| formula | space group | system | functional | remark | result |
|---|---|---|---|---|---|
| hexagonal WC | P-6m2 | r2SCAN structure | PBEsol | - | ballistic conductance per area (across the (0001) plane) 0.244 ×10¹⁵ S/m²; ballistic conductance per area (across the (10-10) plane) 0.300 ×10¹⁵ S/m²; ballistic conductance per area (across the (11-20) plane) 0.300 ×10¹⁵ S/m²; ballistic conductance per area (across the (10-11) plane) 0.303 ×10¹⁵ S/m² |
| Mg5In2 | Ibam | r2SCAN-optimized geometry with lattice parameters c < a < b | r2SCAN | - | ballistic conductance per area (across the (001) plane) 0.450 ×10¹⁵ S/m²; ballistic conductance per area (across the (100) plane) 0.451 ×10¹⁵ S/m²; ballistic conductance per area (across the (010) plane) 0.491 ×10¹⁵ S/m²; ballistic conductance per area (across the (110) plane) 0.474 ×10¹⁵ S/m²; ballistic conductance per area (across the (101) plane) 0.468 ×10¹⁵ S/m²; ballistic conductance per area (across the (011) plane) 0.456 ×10¹⁵ S/m² |
| fcc Li | - | - | HSE06 | not checked against measurements | ballistic conductance per area (across the (001) plane) 0.753 ×10¹⁵ S/m²; ballistic conductance per area (across the (110) plane) 0.796 ×10¹⁵ S/m²; ballistic conductance per area (across the (111) plane) 0.780 ×10¹⁵ S/m²; ballistic conductance per area (mean over all planes) 0.779 ×10¹⁵ S/m² |
| B2 IrAl | Pm-3m | - | RPBE | not checked against measurements | ballistic conductance per area (across the (001) plane) 0.343 ×10¹⁵ S/m²; ballistic conductance per area (across the (110) plane) 0.322 ×10¹⁵ S/m²; ballistic conductance per area (across the (111) plane) 0.325 ×10¹⁵ S/m²; ballistic conductance per area (mean over all planes) 0.328 ×10¹⁵ S/m² |
| Lu2Pt | Pnma | structure optimized with r2SCAN, axes chosen so that c > a > b | PBEsol | - | ballistic conductance per area (across the (001) plane) 0.345 ×10¹⁵ S/m²; ballistic conductance per area (across the (100) plane) 0.238 ×10¹⁵ S/m²; ballistic conductance per area (across the (010) plane) 0.447 ×10¹⁵ S/m²; ballistic conductance per area (across the (110) plane) 0.393 ×10¹⁵ S/m²; ballistic conductance per area (across the (101) plane) 0.274 ×10¹⁵ S/m²; ballistic conductance per area (across the (011) plane) 0.418 ×10¹⁵ S/m² |
| LaPd2Sb2 | P4/nmm | relaxed using the r2SCAN functional | r2SCAN | - | ballistic conductance per area (across the (001) plane) 0.251 ×10¹⁵ S/m²; ballistic conductance per area (across the (100) plane) 0.390 ×10¹⁵ S/m²; ballistic conductance per area (across the (110) plane) 0.376 ×10¹⁵ S/m²; ballistic conductance per area (across the (101) plane) 0.380 ×10¹⁵ S/m²; ballistic conductance per area (across the (111) plane) 0.369 ×10¹⁵ S/m² |
| LuNiC2 | Amm2 | r2SCAN structure, axes a < b < c | HSE06 | the lattice has imaginary phonons at 295 K in one or more functionals | ballistic conductance per area (across the (111) plane) 0.430 ×10¹⁵ S/m² |
| Zr3Al | Pm-3m | - | r2SCAN | not checked against measurements | ballistic conductance per area (across the (001) plane) 0.515 ×10¹⁵ S/m²; ballistic conductance per area (across the (110) plane) 0.514 ×10¹⁵ S/m²; ballistic conductance per area (across the (111) plane) 0.495 ×10¹⁵ S/m²; ballistic conductance per area (mean over all planes) 0.512 ×10¹⁵ S/m² |
| Pd5ZnP | P4/mmm | - | TASK | not checked against measurements | ballistic conductance per area (across the (001) plane) 0.540 ×10¹⁵ S/m²; ballistic conductance per area (across the (100) plane) 0.415 ×10¹⁵ S/m²; ballistic conductance per area (across the (110) plane) 0.455 ×10¹⁵ S/m²; ballistic conductance per area (across the (101) plane) 0.481 ×10¹⁵ S/m²; ballistic conductance per area (across the (111) plane) 0.482 ×10¹⁵ S/m²; ballistic conductance per area (mean over all planes) 0.488 ×10¹⁵ S/m² |
| Sc3GaC | Pm-3m | relaxed using the r2SCAN functional | PBEsol | its Fermi surface is small, so slight doping could change this greatly | ballistic conductance per area (across the (001) plane) 0.0298 ×10¹⁵ S/m²; ballistic conductance per area (across the (110) plane) 0.0271 ×10¹⁵ S/m²; ballistic conductance per area (across the (111) plane) 0.0274 ×10¹⁵ S/m² |
| Cu4Al | P2_13 | relaxed using the r2SCAN functional | r2SCAN | - | ballistic conductance per area (across the (001) plane) 0.419 ×10¹⁵ S/m²; ballistic conductance per area (across the (110) plane) 0.417 ×10¹⁵ S/m²; ballistic conductance per area (across the (111) plane) 0.427 ×10¹⁵ S/m² |
| TiPt8 | I4/mmm | - | RPBE | not checked against measurements | ballistic conductance per area (across the (001) plane) 1.01 ×10¹⁵ S/m²; ballistic conductance per area (across the (100) plane) 0.938 ×10¹⁵ S/m²; ballistic conductance per area (across the (110) plane) 0.929 ×10¹⁵ S/m²; ballistic conductance per area (across the (101) plane) 1.01 ×10¹⁵ S/m²; ballistic conductance per area (across the (111) plane) 1.00 ×10¹⁵ S/m²; ballistic conductance per area (mean over all planes) 0.972 ×10¹⁵ S/m² |